Computed values

monoclinic SrTa2O6 (C2/m), at a temperature of 600 K by r2SCAN meta-GGA -> median speed (heat carriers along the worst direction) 1.7 km/s, median lifetime (heat carriers along the worst direction) 6.5 ps
NaInSi2O6 clinopyroxene, at a temperature of 600 K by r2SCAN meta-GGA -> median speed (heat carriers along the best direction) 2.7 km/s, median lifetime (heat carriers along the best direction) 0.56 ps
monoclinic Co2MnSe4 (C2/m), at a temperature of 300 K by r2SCAN meta-GGA -> median speed (heat carriers along the worst direction) 1.1 km/s, median lifetime (heat carriers along the worst direction) 6.7 ps
Pt5Se4 (P21/c), at 600 K by r2SCAN meta-GGA -> median speed (heat carriers along the best direction) 1.7 km/s, median lifetime (heat carriers along the best direction) 16 ps
triclinic AgCrOF4 (P-1), at a temperature of 300 K by r2SCAN+U -> median speed (heat carriers along the worst direction) 1.7 km/s, median lifetime (heat carriers along the worst direction) 2.8 ps
orthorhombic ZrSnSeS3 (Pmn2_1), at a temperature of 300 K by r2SCAN+rVV10 -> median speed (heat carriers along the best direction) 2.8 km/s, median lifetime (heat carriers along the best direction) 8.1 ps
orthorhombic Mn2O3F (Amm2), at a temperature of 600 K by r2SCAN+U -> median speed (heat carriers along the worst direction) 2.1 km/s, median lifetime (heat carriers along the worst direction) 4.3 ps
InTe (P-6m2), at 300 K by r2SCAN+rVV10 -> median speed (heat carriers along the worst direction) 0.67 km/s, median lifetime (heat carriers along the worst direction) 67 ps
monoclinic La4N2Te2Se (C2/m), at a temperature of 300 K by r2SCAN+rVV10 -> median speed (heat carriers along the best direction) 1.5 km/s, median lifetime (heat carriers along the best direction) 8.7 ps
orthorhombic Sr2MnZrS5 (Cmc2_1), at a temperature of 300 K by r2SCAN meta-GGA -> median speed (heat carriers along the worst direction) 1.6 km/s, median lifetime (heat carriers along the worst direction) 12 ps
hexagonal NaBeAs (P6_3/mmc), at a temperature of 300 K by r2SCAN meta-GGA -> median speed (heat carriers along the worst direction) 1.9 km/s, median lifetime (heat carriers along the worst direction) 10 ps
monoclinic V5Te4 (C2/m), at a temperature of 300 K by r2SCAN meta-GGA -> median speed (heat carriers along the worst direction) 1.5 km/s, median lifetime (heat carriers along the worst direction) 30 ps